Calculated properties

AlB3N4, two-dimensional structure
functional: DFT-PBEsol
ΔEf: -0.98 eV per atom

SnGeS2Se2 (C2/m, No. 12), two-dimensional structure, number of layers: 2
functional: HSE06@PBE
calculated Eg^dir: 0.984 eV

diamond cubic Si (Fd-3m), (110) surface, 7.7 Å film, hydrogen-capped
functional: SCAN
EA: 3.48 eV

B6P5N (Cm, No. 8), Hg_B (site 4 of 4), 1/24 substitution
functional: WC
remark: doubtful: the moment doesn't fit the electron count, so bands are partly filled on this k-mesh
calculated largest eigenvalue gap in the neighborhood of the Fermi level: 1.101 eV
calculated highest occupied to lowest unoccupied eigenvalue gap: 0.000 eV

ordered AlAs0.5Sb0.5 (R3m, No. 160), neutral Al_As, 28 atoms/cell
functional: DFT-r2SCAN
remark: doubtful: the moment doesn't fit the electron count, so bands are partly filled on this k-mesh
total magnetic moment per cell: 1.166 μB
largest on-site spin moment: 0.086 μB

Cu (copper), (111) face, slab thickness = 4.2 Å
functional: PBE+D3
electron work function: 4.79 eV
lab value: work function 4.85 eV ((111) face)

NiTi, (010) thin film, thickness ≈ 10 Å, Co substituted for the outermost Ni
functional: LDA (VWN)
near-Fermi-level density of states (DOS, window half-width ≈ 0.2 eV): 1.090 states/eV per atom

rhombohedral chromium tribromide, two-dimensional structure, number of layers: 2
functional: DFT-HSE06
EA: 4.56 eV